DFT results

1. monoclinic AuPt<sub>3</sub>Hf<sub>4</sub> [Pm]: r2SCAN mean Bader basin volume (Hf) 13.4 Å³, mean Bader basin volume (Pt) 24.6 Å³, mean Bader basin volume (Au) 24.2 Å³